First-principles data

Within r2SCAN+rVV10 with HSE06 band edges, the Cr_Cd defect in wurtzite cadmium(II) telluride is found to have a number of unpaired spins in charge state +1 of 3, a number of unpaired spins in charge state 0 of 4 and a number of unpaired spins in charge state -1 of 5.